DFT results

(100)-oriented silicon with 13.5 × 10¹⁴ fluorine atoms/cm² added to its bare p(2×2) asymmetric-dimer surface, one impact of a neutral 50 eV Ar atom, θ<sub>i</sub> = 0°, aimed at a spot 0.1 Å from the highest-lying Si atom, trajectory line 1.30 Å from F lying 0.8 Å above the top and 1.50 Å from F lying 0.6 Å above the top, T = 0 K, depth counted down from the host's highest atom, negative above it by r2SCAN molecular dynamics (remark: one trajectory, not a mean) => E<sub>kin</sub> of the projectile at 44.6 fs 1.50 eV, E<sub>kin</sub> of the projectile at 66.6 fs 1.81 eV, E<sub>kin</sub> of the projectile at 87.7 fs 2.01 eV, E<sub>kin</sub> of the projectile at 108.7 fs 2.05 eV
rearranged form of amorphous Si3N4 with F and NH, one impact of a neutral 35 eV Ar atom, incident along the normal, aimed at a point 0.1 Å from the middle of the widest gap between the top atoms, on a line that passes 0.24 Å from H 1.7 Å below the top and 0.37 Å from N 2.5 Å below the top, slab at 0 K, depths below the host's highest atom, negative above it by r2SCAN molecular dynamics (remark: one trajectory, not a mean; a learned potential made the glass) => E<sub>kin</sub> of the projectile at 32.4 fs 6.24 eV, E<sub>kin</sub> of the projectile at 44.7 fs 5.02 eV, E<sub>kin</sub> of the projectile at 80.7 fs 0.96 eV, E<sub>kin</sub> of the projectile at 142.8 fs 2.43 eV, E<sub>kin</sub> of the projectile at 193.9 fs 2.98 eV, E<sub>kin</sub> of the projectile at 227.1 fs 3.02 eV
fluorinated (-111) surface of monoclinic HfO<sub>2</sub> with 18.3 fluorine atoms per square nanometer, one impact of a neutral 5 eV Cl atom, at the instant of maximum force on the projectile, normal incidence onto a 0 K slab, aimed 0.1 Å from the highest Hf, flight line 0.54 Å from F (1.8 Å above the top) and 0.10 Å from Hf (at the top) by r2SCAN molecular dynamics (remark: the total energy wasn't well conserved; one trajectory, not a mean) => instantaneous projectile kinetic energy 2.08 eV